First-principles data

Mg2CdZnTe4 (P-4m2), +3% biaxial strain in the (110) plane, other dimensions held; LDA+U; lowest zone-center optical phonon frequency (negative if imaginary): 35.26 cm-1
BaMgGa₃ (I4̄m2); r²SCAN+rVV10; V/N: 23.3 Å³/atom
SiCO4 (P1); GGA-PBEsol; average electron effective mass: 0.62 m₀
LiZr₃ (P6₃/mmc); GGA-PBEsol; ΔEf: 0.23 eV atom⁻¹
SrAg₂Si₂ (I4/mmm), using the SrAg₂Zn₂ cell parameters; r²SCAN; ρ(300 K): 16.8 μΩ cm
K₄H₃F (I4/mmm); WC; V/N: 20.7 Å³/atom
HfGe₂ (P6₂22); HSE; calculated energy gap: 0.00 eV [experiment: HfGe2 (Cmcm): band gap 0 eV (a metal, no gap)]
SrBiAsO₆ (P312), +2.4% biaxial strain parallel to (0001), zero out-of-plane strain; HSE; calculated energy gap: 2.89 eV